Computed values

r2SCAN ΔSCF run on α-aluminium oxide [R3̄c], Ga_{Al}–C_{O} center, charge -2, atom: Al with 3 O at 1.77 to 1.84 Å and 1 C at 1.99 Å, part of the defect (remark: such values missed their lab check, which had only other elements) finished: Al 2p BE shift vs. pristine crystal = -1.47 eV, initial-state term of ΔEB(Al 2p) (defective minus perfect crystal) = -1.24 eV, final-state term of the Al 2p CLS (referenced to the defect-free bulk) = -0.23 eV